Q: What does ωB97M-V/SMD//B3LYP-D4 give for the aqueous oxidation of the Si-H bond of Si(OH)-H on an edge of a ten-atom cage cut from silicon and capped with H, as on a (100) face (a cluster model of silicon) by H2O2 with NH3 (3 further explicit waters, etchant at 1 mol/L, its parts already together, multistep oxidation) (remark: this method missed its lab check)?
A: The E$_{el}$(reactant complex) − E$_{el}$(separated reactants) is -55.2 kJ/mol, the TS1 electronic energy relative to infinitely separated reactants (Si-O bond forming, H transferring) is -20.0 kJ/mol, the electronic energy of the intermediate adduct with respect to the isolated reactants is -44.7 kJ/mol and the electronic energy of the product complex relative to the isolated reactants is -490.6 kJ/mol.

Task: estimate the r2SCAN ΔSCF on HSE06 geometries result for an O atom (bonded to 3 Al at 1.76 to 1.89 Å; 2.7 Å from the defect's centre; 2.4 Å into the amorphous Al2O3 from the interface) at an O vacancy (charge +2; 2.0 Å into the amorphous Al2O3 from the interface) in a stack of amorphous Al2O3 on amorphous InGaZnO4 (remark: atoms' shifts narrowly missed their lab check; one small model of the interface; includes a wider rearrangement of the stack).
Answer: O 1s binding energy shift relative to the average inside the defect-free amorphous Al$_{2}$O$_{3}$ -0.04 eV

Q: What does r2SCAN ΔSCF on r2SCAN+rVV10 geometries give for a C atom (bonded to O and 2 C, and to O of the surface) of intact adsorbed hexafluoroacetylacetone (enol) on amorphous HfO$_{2}$ with 6.7 F atoms/nm² (coverage 0.84 × 10¹⁴ cm⁻²) (remark: not checked against measurements; one small patch, and a learned potential made the glass; the surface is metastable, as it has a lower form; a bond of the surface opens)?
A: The C 1s binding energy shift relative to C bonded to O and 2 C in gas-phase Hhfac (heavy-atom neighbors at 1.31, 1.36 and 1.52 Å) is -0.12 eV, the initial-state part of the C 1s shift (relative to C bonded to O and 2 C in gaseous Hhfac, 1.31, 1.36 and 1.52 Å from its heavy neighbours) is 1.00 eV and the final-state (screening) part of the C 1s shift (relative to C bonded to O and 2 C in gaseous Hhfac, 1.31, 1.36 and 1.52 Å from its heavy neighbours) is -1.12 eV.

Q: What does DD-PBE0 on HSE06 geometries give for Au on Si's site in zinc-blende SiGe [F-43m] (an ordered alloy, charge +1, spin 1, about C1 symmetry, nucleus: Si with 4 Ge at 2.38 to 2.41 Å, 3.96 Å from the atom with the most spin, mean of 2 alike) (remark: the ground state is unsure)?
A: The site spin magnetisation (Voronoi-cell integration) is 0.039 electrons.

Task: estimate the LAK on r2SCAN geometries result for a Zn atom (bonded to 3 O; to 4 O without the defect; 2.43 Å from the defect) at interstitial H (charge -1; as a hydroxyl; nearest metals Zn at 2.1 Å, Zn at 2.3 Å, Zn at 2.4 Å, In at 2.5 Å and In at 2.7 Å) in amorphous In-Ga-Zn oxide (In:Ga:Zn = 2:1:3) (remark: such values missed their lab check; a learned potential made the glass; the structure isn't a minimum in HSE06; metals trap two of the electrons, and in HSE06 such forms are almost never as stable as charge +1; includes a lasting rearrangement of the glass).
Answer: zinc-67 quadrupolar coupling C_Q -13.9 MHz

Task: estimate the rev-vdW-DF2 result for an ordered monolayer of the carboxylic acid C12H22O2 (R-COOH → RCOO* + ½ H2, R = undec-10-enyl) on unmodified aluminum (111) (2-molecule cell, 4.15 molecules/nm²) (remark: this kind of calculation missed its lab check; such tilts were far too large).
Answer: average angle between the molecular tails and the surface normal 44 degrees

Q: What does DFT-r2SCAN give for a H interstitial defect next to a Sr-for-Zr substitution (H$_{\mathrm{i}}$–Sr$_{\mathrm{Zr}}$) in monoclinic O$_{2}$Zr (charge -1, atom: O with 1 H at 0.98 Å, 2 Zr at 2.18 Å, 1 Sr at 2.45 Å and 1 O at 2.55 Å, 1.0 Å from the defect)?
A: The net Bader charge on O in the ground state is -1.38 e and the Bader charge difference Δq of O (defective minus pristine crystal) is -0.08 e.

Q: What does DFT-r2SCAN give for a Rh-for-Hf substitution (Rh$_{\mathrm{Hf}}$) in HfO$_{4}$Zr [Pc] (net magnetization 1 μB (q = -2), 0 μB (q = -3), metastable geometry for q = -3) (remark: a lower electronic state was found; such values missed their lab check)?
A: The E(q = -2, R$_{eq}$ of q = -3) − E(q = -2, R$_{eq}$ of q = -2) is 1.22 eV, the Huang–Rhys factor for lattice relaxation after the charge-state change -3 → -2, evaluated in charge state -2 is 43, the 1D effective phonon energy ħΩ, charge -2, -2/-3 CCD is 23 meV, the E(q = -3, R$_{eq}$ of q = -2) − E(q = -3, R$_{eq}$ of q = -3) is 1.20 eV, the Huang–Rhys factor for lattice relaxation after the charge-state change -2 → -3, evaluated in charge state -3 is 33 and the 1D effective phonon energy ħΩ, charge -3, -2/-3 CCD is 31 meV.

Q: What does optB88-vdW//rev-vdW-DF2 give for the elementary step CH$_{3}$CH* + * → CH$_{2}$CH* + H* on Ni$_{2}$Al$_{3}$(10-11) with Al termination (remark: not checked against measurements)?
A: The ΔE$_{rxn}$ (species adsorbed separately) is 0.15 eV.

Q: What does harmonic transition-state theory on rev-vdW-DF2 give for bond scission in WOCl$_{4}$* giving WOCl$_{3}$* + Cl* on Si-terminated tetragonal WSi$_{2}$(112) after adsorption of an additional 14.5 Si atoms nm⁻² (1.24 nm² surface supercell) (remark: this method missed its lab check on clean surfaces' barriers; the surface itself rearranges; the layer rearranges into a lower form than its reference; the search may have missed a lower arrangement of the layer; the barrier may be too low, as DFT didn't follow the whole path)?
A: The log10 k$_{f}$(200 °C) in s⁻¹ is 12.0, the log10 k$_{f}$(300 °C) in s⁻¹ is 12.1, the log10 k$_{f}$(400 °C) in s⁻¹ is 12.1, the log10 of the backward rate constant in site⁻¹ s⁻¹ at 300 °C and unit coverages is 0.8 and the log10 of the reactive sticking coefficient at 300 °C is 0.0.

Task: estimate the DFT-r2SCAN result for a Si-for-Ga substitution next to a Sc-for-Ga substitution (Si$_{\mathrm{Ga}}$–Sc$_{\mathrm{Ga}}$) in wurtzite GaN [P6$_{3}$mc] (charge +1, C1 symmetry, local vibrational mode: the 6th highest of 7, in a phonon gap) (remark: its lab check passed, but had no case like this).
Answer: harm. freq. 396 cm^-1 and harmonic frequency with the defect's ²⁸Si replaced by ³⁰Si 391 cm^-1

Task: estimate the DFT-HSE06 result for an Au-for-Ti substitution (Au$_{\mathrm{Ti}}$) in rutile O$_{2}$Ti (magnetic moment 1 μB in charge state 0 and 0 μB in charge state -1, metastable configuration in charge states 0 and -1) (remark: one charge is never the lowest (negative U); depends on the cell's size; a lower state was found; such barriers missed their lab check, and real ones can be far lower).
Answer: Marcus electron-capture barrier, q = 0 0.19 eV

Q: What does DFT-r2SCAN give for Mo_i at the core of the undissociated screw dislocation in Si [Fd-3m] (Burgers vector 1/2⟨110⟩, line along ⟨110⟩, core structure: glide set, reconstructed with a double period, one defect per 15.4 Å of line) (remark: this method missed its lab check)?
A: The dislocation binding energy of the defect with charge 0, positive if attractive is 0.70 eV.

Task: estimate the DD-PBE0 on HSE06 geometries result for a Li-for-Ga substitution next to a Fe-for-Ga substitution (Li$_{\mathrm{Ga}}$–Fe$_{\mathrm{Ga}}$) in β-Ga$_{2}$O$_{3}$ (charge -2, spin 5/2, on the Ga site with 6 O at a mean 2.00 Å and the Ga site with 6 O at a mean 2.00 Å, about C1 symmetry, nucleus: Fe with 6 O at 1.86 to 2.24 Å, part of the defect and with the most spin).
Answer: site spin magnetisation (Voronoi-cell integration) 4.290 electrons

Task: estimate the DD-PBE0 + transition-state theory with r2SCAN prefactors result for oxygen vacancy in 4:1:1 amorphous In-Ga-Zn oxide (In:Ga:Zn cation ratio) (S1 (174-atom structural model)) (remark: a learned potential made the glass; not checked against measurements).
Answer: log10 D$_{0}$ (cm²/s), q = +2, 100–400 °C -1.0

Task: estimate the optB88-vdW//rev-vdW-DF2 result for the reaction N2H4* → 2 NH2* on Rh(211) precovered with 1.7 hfac per nm² (1.78 nm² cell, hfac: hexafluoroacetylacetonate) (remark: the same calculation in rev-vdW-DF2 missed its lab check on clean surfaces' barriers; the layer has a lower arrangement that the search missed; the search may have missed a lower arrangement of the layer).
Answer: reverse activation barrier from the separately adsorbed products 2.18 eV